Calculated properties

Task: estimate the the study of adsorption in HSE06 (starting from r²SCAN's structures) result for the (001) facet of strontium zirconium oxide (Sr3Zr2O7) (I4/mmm, #139).
Answer: HSE06-calculated fluorine adsorption energy ΔE_F 0.74 eV

Q: What does the study of adsorption in HSE06 (starting from r²SCAN's structures) give for the (001) CaFe2O4-type BaLa2O4 surface?
A: The HSE06-calculated fluorine adsorption energy ΔE_F is 0.55 eV.

Q: What does the study of adsorption in HSE06 (starting from r²SCAN's structures) give for the (100) surface of BaSr(O2)2 (C2/m) (slab: large)?
A: The HSE06-calculated fluorine adsorption energy ΔE_F is 0.761 eV.

Task: estimate the the study of adsorption in HSE06 (starting from r²SCAN's structures) result for the (100) facet of strontium gallium oxide (Sr2Ga2O5) (Pbca, #61).
Answer: HSE06-calculated fluorine adsorption energy ΔE_F 0.48 eV

Task: estimate the the study of adsorption in HSE06 (starting from r²SCAN's structures) result for the (0001) surface of α-Ga2O3 (R-3c).
Answer: HSE06-calculated fluorine adsorption energy ΔE_F 1.64 eV

Task: estimate the the study of adsorption in HSE06 (starting from r²SCAN's structures) result for the (001) facet of barium gallium oxide (BaGa2O4) (P21, #4).
Answer: HSE06-calculated fluorine adsorption energy ΔE_F 0.04 eV